Calculated properties

Within r²SCAN, Ni₃In₂Bi [P6̄m2] is found to have a cell parameter a of 5.320 Å, a lattice parameter c of 4.366 Å, a calculated density of 9.540 g/cm^3 and a mean nearest-neighbor separation of 2.642 Å.
Mg2HgZnS4 [Cm] (+3% biaxial strain in the (010) plane) was studied in r²SCAN, where its theoretical bandgap equals 1.49 eV.
Lu₃ZrAs₄ [Cmmm] was studied in optB86b-vdW, where its formation energy per atom equals -1.39 eV atom⁻¹.
Within HISS, C6Cl2N2S4 [P21/c] (at 2 GPa) is found to have a theoretical min. direct gap of 1.504 eV.